First-principles data

With r2SCAN meta-GGA, we obtain for PtAu3Cu2Al10 (Amm2) a density of states within about 0.4 eV of the Fermi level of 0.296 states/eV per atom. With r2SCAN meta-GGA, we obtain for HfZrNi8As4 (Cmmm) ((100) in-plane biaxial strain of +1%) a density of states within about 0.4 eV of the Fermi level of 0.699 states/eV per atom, an energy relative to the unstrained cell of 2.201 meV/atom and a mean in-plane stress, positive in tension of 2.892 GPa. With r2SCAN meta-GGA, we obtain for CaCo3CuB (P6/mmm) ((0001) in-plane biaxial strain of +1.5%) a density of states within about 0.4 eV of the Fermi level of 0.752 states/eV per atom, a spin polarisation near the Fermi level of -60.36 % and a largest spin moment on one atom of 1.095 μB. Calculations on Cu4Ag2PdIn3Sn2 (Pm) ([001] axis strained by +3%, remaining dimensions unchanged) with r2SCAN meta-GGA yield a density of states within about 0.4 eV of the Fermi level of 0.345 states/eV per atom and a uniaxial stress, positive in tension of 2.893 GPa. Calculations on La12Sn3Al (P4/mmm) with HSE06 hybrid DFT yield a density of states within about 0.4 eV of the Fermi level of 0.997 states/eV per atom, a shear modulus (Hill average) of 24.56 GPa, a Young's modulus (Hill average) of 61.77 GPa, an elastic constant C11 of 66.29 GPa, an elastic constant C12 of 30.71 GPa and an elastic constant C13 of 30.26 GPa. With HSE06 hybrid DFT, we obtain for GeSi3C3Sn (P3m1) (-1% uniaxial strain along [0001]) a density of states within about 0.4 eV of the Fermi level of 0.079 states/eV per atom. With HSE12s, we obtain for Co3Au3Sn2 (Pm) (-1% axial strain in the [010] direction) a density of states within about 0.4 eV of the Fermi level of 0.248 states/eV per atom and a largest spin moment on one atom of 1.998 μB. Calculations on SnPd3Te2Se6 (P1) with r2SCAN meta-GGA yield a density of states within about 0.4 eV of the Fermi level of 0.335 states/eV per atom. With DFT-LDA, we obtain for ScCoC (P42/mmc) (FM) a density of states within about 0.4 eV of the Fermi level of 0.676 states/eV per atom. Calculations on ZrMoSn2S8 (C2/m) with AM05 yield a density of states within about 0.4 eV of the Fermi level of 0.460 states/eV per atom. With r2SCAN meta-GGA, we obtain for Mn3Pt (P-4m2) a density of states within about 0.4 eV of the Fermi level of 0.626 states/eV per atom and a largest spin moment on one atom of 3.379 μB. Experimentally, Mn3Pt (phase not stated) has an ordered moment of 3 μB (for Mn, triangular structure, neutron diffraction). Calculations on Ta2CrGe3C6 (P3m1) (on the lattice of Ta2TiGe3C6) with DFT-LDA yield a density of states within about 0.4 eV of the Fermi level of 0.392 states/eV per atom, a spin polarisation near the Fermi level of 19.27 % and a largest spin moment on one atom of 1.817 μB.